First-principles data

PBEsol predicts that Ir6MoSi6 (P6/mmm) (remark: doubtful: it includes the strain energy of another functional's geometry) has an E_form of -0.3 eV/atom. SCAN gives 4H-ZnS (P63mc, no. 186) a calculated bandgap energy of 2.9 eV. In the lab, it shows a band gap of 3.85 eV (4H). HSE06@PBE predicts that TaO2F (P42/mmc, no. 131) ((001) plane strained biaxially by +3%) has a calculated bandgap energy of 3.7 eV. Experiment gives unstrained TaO2F (Pm-3m) an optical gap of 4.1 eV (powder, diffuse reflectance). PBEsol+D3(BJ) gives ordered Cd0.75Zn0.25Se (Pm, no. 6) a reciprocal of the direction-averaged inverse hole effective mass of 0.178 mₑ. WC predicts that hexagonal close-packed Ru has a DOS near EF (about ±0.2 eV) of 0.810 states/eV per atom. r²SCAN predicts that ZrMnCu2 (P4mm) (on the lattice of ZrTiCu2) has a magnetic moment of 1.2 μB/atom. PBE gives TaNb2C3 (Immm) (+2% biaxial strain in the (001) plane, other dimensions held) a DOS near EF (about ±0.2 eV) of 0.342 states/eV per atom. PBE+D3(BJ) gives ordered ZrS1.4Se0.6 (P3m1, no. 156) an atomic volume of 23 Å3/atom. PBEsol predicts that 4H-Au (remark: doubtful) has a mean nearest-neighbour distance of 2.868 Å and an avg. NN distance at the Au site (12 neighbors) of 2.886 Å. PBE predicts that Mo2SeTe3 (P3m1) (-0.75% biaxial strain in the (0001) plane) has an electron band mass of 0.46 mₑ. GFN1-xTB (tight binding) predicts that Al2PAs (Pm) has an atomic volume of 21 Å3/atom. PBE+D3(BJ) predicts that TaPF (P3m1, no. 156) (+2% strain along the [1-100] axis, no transverse cell relaxation) has a calculated bandgap energy of 0.0 eV.